Computed values

When Ag2PbFeF8 in P2/m is calculated with r2SCAN+U, the volume is 14.6 Å³ per atom.
We ran DFT-r2SCAN on F7 K2 N1 in No. 2 and found that its formation energy is -1.41 eV per atom.
We ran DFT-r2SCAN on Mo4 W3 in No. 139 and found that its colour CIELAB (L*) is 80, its colour CIELAB (a*) is 2, its colour CIELAB (b*) is 1 and its colour CIELAB (C*) is 2.
When Au3 Cu2 Pd8 in No. 10 is calculated with DFT-r2SCAN, the formation energy is 0.00 eV per atom.
We ran DFT-r2SCAN on Ag4 Al1 in No. 87 and found that its reflectance (450 nm) is 58 %, its reflectance (550 nm) is 72 %, its reflectance (633 nm) is 89 % and its reflectance (650 nm) is 91 %.
When Ir2 Nb3 V3 in No. 155 is calculated with DFT-r2SCAN (remark: metallic, and in good metals electrons carry most of the heat), the electronic thermal conductivity by Wiedemann Franz at 300 K is 31 W/(m K), the bulk over shear modulus is 2.08, the longitudinal sound speed is 5.97 km/s, the transverse sound speed is 3.23 km/s, the mean sound speed is 3.61 km/s, the Debye temperature is 432 K and the minimum lattice thermal conductivity is 1.1 W/(m K).
We ran r2SCAN shifted to the HSE06 gap + spin-orbit coupling on SrPbSe2 in P4/mmm and found that its calculated onset above band gap is 0.13 eV, its onset of direct absorption at 10 per μm is 1.56 eV, its direct absorption at 589 nm is 26 per μm and its efficiency of an ideal solar cell 0.5 μm thick by direct absorption is 13.6 %.
We ran DFT-HSE06 on RbHC4O4Cl6 in No. 15 and found that its calculated least direct gap is 5.95 eV and its calculated band gap with spin-orbit coupling is 5.90 eV.
We ran DFT-r2SCAN on Al2 Ba1 Pt1 in No. 166 and found that its net magnetic moment is 0.16 μB per atom.
When ScTiRuRh in P4mm is calculated with DFT-r2SCAN, the permittivity at 633 nm (ε1) is 5.9 and the permittivity at 633 nm (ε2) is 19.
When RbNa2PuBr6 in R3 is calculated with r2SCAN+rVV10, the volume is 33.6 Å³ per atom.
When Ag1 K5 O2 S1 in No. 123 is calculated with r2SCAN+rVV10, the field gradient Vzz (S) is -0.22 ×10²¹ V/m², the field gradient's asymmetry (S) is 0.00, the quadrupole coupling size (S) is 0.375 MHz and the highest NQR line (S) is 0.187 MHz.